DFT results

At the r2SCAN+rVV10 level, bis(ethylcyclopentadienyl)ruthenium adsorbed on a full inhibitor layer of acetic acid (bound by AcOH → C2H3O2* + ½ H2; 7.4 per nm²), less one molecule per cell, on bare tungsten(110) (1.48 nm² cell) (remark: not checked against measurements) shows a molecular adsorption energy (negative if bound) of -0.46 eV. According to ωB97M-V//r2SCAN+rVV10, CF3COOH adsorbed on methylated amorphous SiO2 as a model for SiOCH, with 2.8 Si–CH3 nm⁻² and 1.4 OH nm⁻² (1.45 nm² cell) (remark: not checked against measurements; one patch of a glass that a learned potential made; the slab may have a lower form) has a molecular adsorption energy (negative if bound) of -0.79 eV. According to optB88-vdW//r2SCAN+rVV10, MoCl5 adsorbed on a full inhibitor layer of acetylacetone (enol) (bound by Hacac + NH2* → C5H7O2* + NH3; 3.4 per nm²), less one molecule per cell, on amorphous Si3N4 with 4.3 NH2 and 4.3 NH per nm² (1.16 nm² cell) (remark: not checked against measurements; one patch of a glass that a learned potential made; the slab has a lower form) has a molecular adsorption energy (negative if bound) of -1.60 eV. At the optB88-vdW//r2SCAN+rVV10 level, H2O adsorbed on a full inhibitor layer of HCOOH (bound by HCOOH → CHO2* + ½ H2; 7.6 per nm²) on bare ruthenium(0001) (1.57 nm² cell) (remark: r2SCAN+rVV10 missed its lab check on layers' densities and losses) shows a molecular adsorption energy (negative if bound) of -0.84 eV.